Calculations on β-InSe (uniaxially strained by -1% along [11-20]) with rVV10 yield a lowest optical phonon frequency at Γ (imaginary shown as negative) of 16.01 cm⁻¹. Calculations on tetragonal SrMoO4 (-0.75% (001) biaxial strain) with DFT (PBEsol) yield a lowest optical phonon frequency at Γ (imaginary shown as negative) of 87.71 cm⁻¹, an average ε∞ of 3.765, an isotropically averaged refractive index n(λ → ∞) of 1.940 and a refractive index difference ne − no of 0.011. Measurements on unstrained SrMoO4 (scheelite, I41/a) find a refractive index of 1.94 (single crystal). Calculations on LaSF (P63/mmc) with r2SCAN meta-GGA yield a lowest optical phonon frequency at Γ (imaginary shown as negative) of 80.54 cm⁻¹, a direction-averaged lattice contribution to the thermal conductivity at 300 K of 4.383 W/mK, a κL perpendicular to c at 300 K of 4.762 W/mK, a lattice thermal conductivity parallel to c (300 K) of 3.624 W/mK and an average κL at 300 K (isotopically pure) of 4.388 W/mK. With PET-OMat-S+D3(BJ) (machine-learned potential), we obtain for In2Sb2S3Se3 (R3m, #160) (-1% (0001) biaxial strain) a lowest optical phonon frequency at Γ (imaginary shown as negative) of 23.09 cm⁻¹. With DFT (PBEsol), we obtain for ScInN2 (Pmmn, #59) (uniaxially strained by -2% along [001]) a lowest optical phonon frequency at Γ (imaginary shown as negative) of 119.5 cm⁻¹, a direction-averaged lattice contribution to the thermal conductivity at 300 K of 12.56 W/mK and an average κL at 300 K (isotopically pure) of 12.57 W/mK. With CHGNet 0.3.0 (machine-learned potential), we obtain for Fe2Al3Ga (C2, #5) a lowest optical phonon frequency at Γ (imaginary shown as negative) of 51.38 cm⁻¹. With DFT (PBEsol), we obtain for rock-salt HfC (Fm-3m) (+1.5% uniaxial strain along [110], other dimensions held) a lowest optical phonon frequency at Γ (imaginary shown as negative) of 425.6 cm⁻¹, a λep of 0.190 and an electron mean free path (EMFP) at 300 K of 21.43 nm. With HSE06+D3(BJ), we obtain for Pd5SnSe2 (I4/mmm) a lowest optical phonon frequency at Γ (imaginary shown as negative) of 73.41 cm⁻¹. Calculations on HfTe2 (P6_3mc, #186) with r2SCAN+D3(BJ) yield a lowest optical phonon frequency at Γ (imaginary shown as negative) of 15.99 cm⁻¹. Calculations on Mg2Si (Fm-3m, #225) (uniaxially strained by -2.4% along [001]) with DFT (PBEsol) yield a lowest optical phonon frequency at Γ (imaginary shown as negative) of 254.9 cm⁻¹. Calculations on AlB5Sb5As (Pm, #6) with PET-OMat-S (machine-learned potential) yield a lowest optical phonon frequency at Γ (imaginary shown as negative) of 72.92 cm⁻¹. Calculations on LiRuF6 (P312, #149) (+1% (11-20) biaxial strain) with HSE06 hybrid DFT yield a lowest optical phonon frequency at Γ (imaginary shown as negative) of 115.4 cm⁻¹.